Computed values

cubic TaKO₃, S_O defect, 1 in every 24 substituted | r2SCAN meta-GGA | energy of substitution 4.66 eV
BiTeO₃I [#14], Sb_Bi defect, 1 in every 4 substituted | SCAN+rVV10 (remark: doubtful: it includes the strain energy of another functional's geometry) | energy of substitution 0.07 eV
Zr₃SiO₈ [#121], N_O defect (4-fold site), 1 in every 32 substituted | DFT (PBEsol) | energy of substitution 5.22 eV
SnNi₂Sb [#59], Al_Sb defect, 1 in every 8 substituted | vdW-DF2 (remark: doubtful: it includes the strain energy of another functional's geometry) | energy of substitution -0.77 eV
rock-salt PbSe [Fm-3m], Zn substituting for Pb, 1 in 16 | MACE-MPA-0 (machine-learned potential) | energy of substitution 0.47 eV
SnW₂S₄Se₂ [#1], Te_S defect (site 4 of 4), 1 in every 16 substituted | N12 (remark: doubtful: it includes the strain energy of another functional's geometry) | energy of substitution 0.56 eV
TaP [#109], Sc_Ta defect, 1 in every 18 substituted | DFT (PBEsol) (remark: doubtful) | energy of substitution 0.03 eV
HfTe₅ [#63], Sc_Hf defect, 1 in every 6 substituted | HSE06 hybrid DFT (remark: doubtful: it includes the strain energy of another functional's geometry) | energy of substitution -0.23 eV
Pt₃Co₆NbTi₂ [#6], Cu_Pt defect (next to 8 Co, 2 Nb and 2 Ti), 1 in every 6 substituted | HSE06 hybrid DFT (remark: doubtful: it includes the strain energy of another functional's geometry) | energy of substitution -5.33 eV
Zn₂HgSSe₂ [#156], Al_Hg defect, 1 in every 4 substituted | MACE-MPA-0 (machine-learned potential) | energy of substitution -1.47 eV
Nb₂Ba₂O₇ [#36], Hf_Nb defect (6-fold site), 1 in every 8 substituted | r2SCAN meta-GGA (remark: doubtful: two programs disagree under PBEsol) | energy of substitution 0.82 eV
InAgTe₂ [#122], Hf_Ag defect, 1 in every 10 substituted | r2SCAN+D3(BJ) (remark: doubtful) | energy of substitution 1.36 eV
SnCuCa [#62], Pb_Sn defect, 1 in every 8 substituted | DFT-LDA (remark: doubtful: it includes the strain energy of another functional's geometry) | energy of substitution 0.49 eV
Zn₂Sc₂O₅ [#160], Hf_Sc defect (5-fold site), 1 in every 8 substituted | DFT (PBEsol) | energy of substitution 1.46 eV
SnSr₄O₆ [#167], Sb_Sn defect, 1 in every 4 substituted | r2SCAN meta-GGA (remark: doubtful) | energy of substitution 2.21 eV
WTi₂C₂ [#160], Nb_Ti defect (3-fold site), 1 in every 14 substituted | PET-OMat-S (machine-learned potential) | energy of substitution 0.41 eV
InLa₂Si₂ [#127], Bi_Si defect, 1 in every 12 substituted | DFT (PBEsol) | energy of substitution 0.49 eV
Sc₂BaTe₄ [#63], Cd_Sc defect, 1 in every 8 substituted | HSE06 hybrid DFT (remark: doubtful: it includes the strain energy of another functional's geometry) | energy of substitution 3.51 eV
GaCrTa [#12], Mn_Cr defect, 1 in every 12 substituted | MACE-MPA-0 (machine-learned potential) | energy of substitution -0.34 eV
HgCdSSe [#6], Bi_Cd defect (site 1 of 2), 1 in every 8 substituted | SG4 (remark: doubtful: it includes the strain energy of another functional's geometry) | energy of substitution 1.58 eV
Sr2ScBiO6 [P21/c], Ba substituting for Sr, 1 in 8 | DFT-LDA (remark: doubtful: it includes the strain energy of another functional's geometry) | energy of substitution 0.24 eV
Ag₃ScAs₂O₈ [#12], S_O defect (site 1 of 3), 1 in every 16 substituted | HSE06 hybrid DFT | energy of substitution 2.77 eV
Hg₂CdS₂Se [#36], As_Se defect, 1 in every 6 substituted | SCAN+rVV10 (remark: doubtful: it includes the strain energy of another functional's geometry) | energy of substitution 1.69 eV
GeSb₄Se₄ [#164], As_Ge defect, 1 in every 4 substituted | r2SCAN+rVV10+SOC (remark: doubtful: it includes the strain energy of another functional's geometry) | energy of substitution 1.09 eV
Y3ScAl4 [P4/mmm], Sn substituting for Al (8-fold site), 1 in 16 | HSE06 hybrid DFT | energy of substitution -0.12 eV
AlTi₃C [#166], Tl_Al defect, 1 in every 7 substituted | DFT (PBEsol) | energy of substitution 0.45 eV
MoWTi₂Te₈ [#25], Cr_Mo defect, 1 in every 4 substituted | PET-OMat-S (machine-learned potential) (remark: doubtful: it includes the strain energy of another functional's geometry) | energy of substitution 0.13 eV
RuZrI₆ [#157], Y_Zr defect, 1 in every 6 substituted | PET-OMat-S (machine-learned potential) (remark: doubtful: it includes the strain energy of another functional's geometry) | energy of substitution -1.07 eV
Cu3SbS4 [Pmn21], Ge substituting for S (site 3 of 3), 1 in 16 | DFT-LDA (remark: doubtful: it includes the strain energy of another functional's geometry) | energy of substitution 1.34 eV
MnSc₃Mg₂S₈ [#166], Na_Mg defect, 1 in every 4 substituted | r2SCAN+rVV10 | energy of substitution 1.56 eV
Pd₄HfCa₃ [#123], Ti_Hf defect, 1 in every 4 substituted | DFT (PBEsol) | energy of substitution 0.52 eV
PbCa₂Br₆, Cl_Br defect (next to 1 Ca and 2 Pb) in a sheet, 1 in every 18 substituted | PET-OMat-S (machine-learned potential) | energy of substitution -0.44 eV